DFT results

We ran PBEsol on r2SCAN geometries on Ru migration by the interstitial mechanism in Hf (space group P63/mmc) (remark: not checked against measurements; a lower path may be missing) and found that its formation energy of the highest transition state for Ru migration, referenced to bulk Ru is 1.91 eV.